Calculated properties

Q: What does DFT-PBEsol give for neutral v_Ca in Ca2LaNiSr (space group P4/mmm) (30-atom host supercell)?
A: The DOS near EF (about ±0.4 eV) is 0.945 states/eV per atom.

Task: estimate the DFT-r2SCAN result for Cd_In (site 2 of 2) in InPd (space group P6/mmm) (substitution level 1/18).
Answer: DOS near EF (about ±0.4 eV) 0.380 states/eV per atom